First-principles data

Calculations on the (100) facet of Ti$_5$Te (Cmmm) (4.0 Å thick layer) with HSE03 yield a calculated band gap of 0.00 eV.